Simulation summary

When a (010)-oriented Sc<sub>3</sub>In<sub>2</sub>Te<sub>6</sub> surface [C2/m] (12.3 Å slab) is calculated with HSE06, the work function Φ is 5.2 eV.
We ran r2SCAN+rVV10 on a 2D sheet of Ni<sub>5</sub>GaSe<sub>2</sub> [I4/mmm] (1 monolayer) and found that its work function Φ is 4.9 eV.
When TiWN<sub>2</sub> [P3m1] is calculated with r²SCAN, the electronic density of states near the Fermi level (within about 0.4 eV) is 0.564 states/eV per atom.
We ran LDA on SrZn2F6 [C2/m] and found that its enthalpy of formation is -3.2 eV atom⁻¹.